r2SCAN gives TiZrNa2RbCsO6 (Amm2, #38) an ε_∞ (isotropic average) of 3.191 and a long-wavelength index of refraction (isotropic average) of 1.786.
PBEsol predicts that ZnMg3Se4 (Cm, #8) has an ε_∞ (isotropic average) of 5.331 and a long-wavelength index of refraction (isotropic average) of 2.309.
r2SCAN predicts that TlPbRbBr6 (P312, #149) (biaxially strained by +0.75% in the (11-20) plane) has an ε_∞ (isotropic average) of 3.399 and a long-wavelength index of refraction (isotropic average) of 1.844.
r2SCAN+D4 gives aluminum antimonate (AlSbO4) (P3121, #152) (using the AlAsO4 cell parameters) an ε_∞ (isotropic average) of 3.074, a long-wavelength index of refraction (isotropic average) of 1.753 and a refractive index difference n_e − n_o of 0.009.
r2SCAN gives Pb3BaSe4 (Cmmm, #65) (using the BaPb3S4 cell parameters) (remark: doubtful) an ε_∞ (isotropic average) of 12.82 and a long-wavelength index of refraction (isotropic average) of 3.580.
r2SCAN predicts that ZnMg4S2SeTe2 (Cm, #8) has an ε_∞ (isotropic average) of 4.848 and a long-wavelength index of refraction (isotropic average) of 2.202.
PBEsol predicts that Zn6CdTe7 (R3m, #160) (remark: doubtful) has an ε_∞ (isotropic average) of 9.126 and a long-wavelength index of refraction (isotropic average) of 3.021.
r2SCAN predicts that PtHfTiSe6 (P312, #149) (remark: doubtful) has an ε_∞ (isotropic average) of 15.25 and a long-wavelength index of refraction (isotropic average) of 3.905.